DFT results

formula  symmetry  case  theory  remark  result
zinc-blende Si₀.₅Ge₀.₅  F-43m, cubic  Hᵢ-C_Si pair, an ordered alloy, charge 0, spin 1/2, about C3v symmetry, nucleus: H with 1 C at 1.11 Å, part of the defect, 2.16 Å from the atom with the most spin  HSE  -  isotropic hyperfine constant a of the ¹H nucleus -23.3 MHz; electron–nuclear dipolar coupling A_dip of ¹H (A∥ = A_iso + 2A_dip) 17.3 MHz; Voronoi atomic spin population ρ 0.132 electrons; s-orbital spin population in the atom's PAW sphere -0.005 electrons; p-orbital spin population in the atom's PAW sphere 0.009 electrons
SrMoO₃(001)/wz-Al₀.₆₇Sc₀.₃₃N(0001)/SrMoO₃(001) heterostructure in short circuit with SrO electrode termination at both interfaces  -  8 cation planes thick, ordered alloy with zigzag chains of the rarer cation, cubic perovskite SrMoO3 strained to fit the film, abrupt single-domain model  r2SCAN+rVV10  not checked against measurements; an electrode reconstructed; carriers spilled into the film in r2SCAN+rVV10, so barriers and fields reflect a pinned band edge, not the interface  normal component of the zero-field polarization for the geometry of the film's central layers, measured from the centrosymmetric layered hexagonal structure 69.9 μC cm⁻²
c-Si  -  Nᵢ-Te_Si pair, charge +1, Cs symmetry, atom: the defect's N, with 3 Si as neighbours  r²SCAN  -  single-atom spring constant k_max along the stiffest direction with all other atoms clamped 46.1 eV/Å²; on-site IFC (intermediate axis, other atoms fixed) 17.2 eV/Å²; self-force constant along the softest principal axis with the rest of the lattice frozen 3.18 eV/Å²
amorphous SiBCN (hydrogen content 8 at.%, cell composition Si₂₈B₂₄N₅₄C₈H₁₀)  -  reaction Si-C + H2 → Si-H + H-C of one molecule with one Si-C bond, minimum encountered when sampling such bonds  PBE0-D3(BJ) on r2SCAN+rVV10 geometries  barely checked against measurements; the glass is a bond-switching model; this glass's gap and easiest reactions may be those of defects; probably about 0.2 eV too low, to judge by coupled cluster on molecules; the attacked bond doesn't fully break  E(TS) − E(free molecule) − E(empty glass) 0.79 eV
hexagonal La2O3  P-3m1  interstitial Au  DD-RSH-CAM  a lower state may be missing; spin-orbit coupling matters here, and is left out; less sure for a partly filled d or f shell; r2SCAN misplaces the host's 4f levels; the host's gap may be too wide; this method missed its lab check  ε(3+/1+) − Ev 2.01 eV; Ec − ε(3+/1+) 4.28 eV; ε(1+/1-) − Ev 3.59 eV; Ec − ε(1+/1-) 2.69 eV
isolated Ag atom on free-standing monolayer 1H-MoS₂ stretched biaxially by 4%, with two closest-spaced S vacancies on opposite faces  -  adsorbed state, 79-atom supercell of the sheet  HSE06+rVV10 on r2SCAN+rVV10 geometries  -  highest occupied level relative to vacuum on the atom side -5.93 eV; ε_LUMO relative to E_vac on the atom's side -4.82 eV
amorphous multicomponent oxide with In, Ga and Zn cations in a mole ratio of 1:1:2  -  Ga atom (bonded to 4 O; 3.48 Å from the defect) at an O vacancy (charge 0; the missing O was bonded to 1 In, 1 Ga and 2 Zn; nearest metals In at 1.5 Å, Zn at 2.2 Å, Zn at 2.3 Å, Ga at 2.7 Å and Zn at 3.5 Å)  LAK on r2SCAN geometries  such values missed their lab check; a learned potential made the glass  ⁷¹Ga quadrupolar coupling constant C_Q 24.6 MHz
3C-SiC  -  Fe_C, q = +1, S = 1/2, Fe displaced into an interstitial-vacancy-like configuration  r²SCAN  -  distance r(Fe–Si) to the 2 nearest Si atoms adjacent to Fe or to its site before relaxation 2.10 angstrom; spring constant for stretching between iron and each of the 2 closest silicon atoms adjacent to it or to its initial position 14.9 eV/Å²; 3rd shortest Fe–Si distance, counting neighbors of Fe and of its unrelaxed position 2.12 angstrom; stretching constant k(Fe–Si) for the 3rd nearest Si among atoms neighboring Fe or its starting site 12.8 eV/Å²; distance r(Fe–C) to the 2 nearest C atoms adjacent to Fe or to its site before relaxation 2.21 angstrom; spring constant for stretching between iron and each of the 2 closest carbon atoms adjacent to it or to its initial position 3.4 eV/Å²